Computed values

| Compound | Case | Theory | Remark | Result |
|---|---|---|---|---|
| breaking of the Y-O bond in a cluster model of Y2O3, Y(OH)F(H2O)-OY(OH)2(H2O), on reaction with H3PO4 in the aqueous phase | 3 extra explicit H2O, [etchant] = 1 M, incoming ligand coordinates to the metal first | ωB97M-V/SMD//B3LYP-D4 | this method missed its lab check; the vibrations don't confirm a saddle; the metal has fewer neighbors than in many solids, so may react far more easily than its film; the metal may hold too few waters; ωB97M-V's barriers on metals are below measured ones; forms with a further bridge, which can be much lower, were left out | free energy of activation ΔG_act (25 °C, max. rise from reactants or any prior minimum) 40.7 kJ mol⁻¹; log10 of the Eyring rate constant per bond (s⁻¹) at 25 °C and 1 M etchant 5.7 |
| SiH(OSiH3)(SiH3)-SiH3 as a cluster model of native oxide on Si, Si-Si bond oxidized by H2O2(aq) with HCl(aq) | 3 further explicit H2O molecules, [etchant] 1 M, preassociated, alternative path, multistep oxidation pathway | ωB97M-V/C-PCM//B3LYP-D4 | this method missed its lab check | free energy of activation ΔG_act (25 °C, max. rise from reactants or any prior minimum) 131.9 kJ mol⁻¹ |
| the aqueous cleavage of the Hf-O bond of Hf(OH)3-OAl(OH)2(H2O) (a cluster model of doped or mixed HfO2) by water | 3 further explicit waters, in pure water, hydrolysis | PBE0-D3(BJ)/SMD//B3LYP-D4 | this method missed its lab check; the metal has fewer neighbors than in many solids, so may react far more easily than its film; the metal may hold too few waters; ωB97M-V's barriers on metals are below measured ones; forms with a further bridge, which can be much lower, were left out | free energy of activation ΔG_act (25 °C, max. rise from reactants or any prior minimum) 57.0 kJ mol⁻¹; log10(k_Eyring/s⁻¹) per bond at 25 °C in pure water 2.8 |
| Hf–N bond cleavage in HfF3-NH2 (a cluster model of an oxidized hafnium nitride surface) by OH⁻ in aqueous solution | 3 more waters included explicitly, 1 mol dm⁻³ etchant, proceeds by hydrolysis | PBE0-D3(BJ)/SMD//B3LYP-D4 | this method missed its lab check; the metal has fewer neighbors than in many solids, so may react far more easily than its film; the metal may hold too few waters; ωB97M-V's barriers on metals are below measured ones | free energy of activation ΔG_act (25 °C, max. rise from reactants or any prior minimum) 54.9 kJ mol⁻¹; log10 of the Eyring rate constant per bond (s⁻¹) at 25 °C and 1 M etchant 3.2 |
| the aqueous cleavage of the Si-Si bond of SiF3-SiH2BH3⁻ (a cluster model of boron-doped silicon) by F⁻ | 3 further explicit waters, etchant at 1 mol/L, associative path | r2SCAN-D4/SMD//B3LYP-D4 | this method missed its lab check; continuum solvation is poor at so high a charge; a lower path may exist | free energy of activation ΔG_act (25 °C, max. rise from reactants or any prior minimum) 107.7 kJ mol⁻¹; log10 of the Eyring rate constant per bond (s⁻¹) at 25 °C and 1 M etchant -6.1 |
| Ga-As bond oxidation in an aqueous medium with H2O2 as the oxidizing agent (GaAs represented by a Ga(OH)2(H2O)-AsH2 cluster) | +3 explicit H2O, 1 M etchant, 1-step oxidation, alternative to the lowest route found | LC-ωPBE-D3(BJ)/SMD//B3LYP-D4 | this method missed its lab check; the metal has fewer neighbors than in many solids, so may react far more easily than its film; the metal may hold too few waters; ωB97M-V's barriers on metals are below measured ones | free energy of activation ΔG_act (25 °C, max. rise from reactants or any prior minimum) 145.4 kJ mol⁻¹ |
| Hf–N hydrolysis step in wet etching of surface-oxidized hafnium nitride by pure water (Hf(OH)3-NH2 cluster) | hydrolysis pathway, in pure water, 3 extra water molecules treated explicitly | ωB97M-V/C-PCM//B3LYP-D4 | this method missed its lab check; the metal has fewer neighbors than in many solids, so may react far more easily than its film; the metal may hold too few waters; ωB97M-V's barriers on metals are below measured ones | free energy of activation ΔG_act (25 °C, max. rise from reactants or any prior minimum) 50.1 kJ mol⁻¹; log10(k_Eyring/s⁻¹) per bond at 25 °C in pure water 4.0 |
| the aqueous cleavage of the Si-O bond of Si(OH)3-OAs(OH)2 (a cluster model of arsenic-doped oxide) by H2PO4⁻ | 3 further explicit waters, etchant at 1 mol/L, an alternative to the lowest path found, associative path | PBE0-D3(BJ)/SMD//B3LYP-D4 | this method missed its lab check | free energy of activation ΔG_act (25 °C, max. rise from reactants or any prior minimum) 62.2 kJ mol⁻¹ |